The reaction B(CH3)3(g) → B(CH3)2* + CH3* (dissociative adsorption) at two bonded surface atoms (bare Si and bare Si) on H/Si(110) surface, H-covered everywhere but the reaction site (lateral cell area of 1.25 nm²) was studied in HSE06-D3(BJ)//r2SCAN+rVV10 (remark: not checked against measurements), where its E_ads before reaction (negative = bound) equals -0.43 eV and its reaction energy from separated reactants to product equals -2.05 eV.

Within ωB97M-V//r2SCAN+rVV10, the reaction O-SiH(NMe2)2* + H → O-Si(NMe2)2* + H2 (hydrogen abstraction by a radical; following O-H* + SiH(NMe2)3 → O-SiH(NMe2)2* + HNMe2; the grafted Si is bonded to one O of the surface) on α-cristobalite SiO₂(101) with 4.9 Q3 silanols (single Si-OH) per nm² (lateral cell area of 1.63 nm²) (remark: not checked against measurements) is found to have an E_ads before reaction (negative = bound) of 0.15 eV, a reaction energy ΔE, separated reactants → separated products of -0.32 eV, a reaction energy from separated reactants to adsorbed products, before desorption of -0.36 eV and a desorption energy of the volatile product of 0.04 eV.